At the r2SCAN+rVV10 level, a surface O atom (bonded to Si, and to Si of the adsorbate; 0.4 Å below the adsorbate-free surface's top heavy atom) beside the adsorbed product of the step O-SiMe3* + SiCl4 → O-SiCl3* + SiMe3Cl (earlier: SiMe3(NMe2) binds at O-H and loses NMe2 as HNMe2) on silanol-terminated SiO₂ (α-cristobalite, (101) face) with 4.9 single ≡Si–OH sites per nm² (coverage = 0.61/nm2) (remark: the product may have lower forms) shows a bond length O-Si of 1.63 Å and a bond length O-Si (to the adsorbate) of 1.60 Å.